When a surface Hf atom (bonded to 6 O, and to F of the adsorbate; 1.5 Å below the adsorbate-free surface's top heavy atom; one of 3 alike) beside the adsorbed product of the step O-H* + WF6 → O-WF5* + HF on hydroxylated monoclinic HfO$_{2}$(-111) surface (2.3 terminal OH/nm², 2.3 bridging OH/nm²) (coverage 0.76 × 10¹⁴ cm⁻²) is calculated with HSE06 ΔSCF on r2SCAN+rVV10 geometries (remark: its lab check passed, but had no case like this; the product may have lower forms; less sure for a transition metal in a compound), the hafnium 4f7/2 core-electron binding energy shift (ΔCEBE) from the same level in the substrate is 0.31 eV.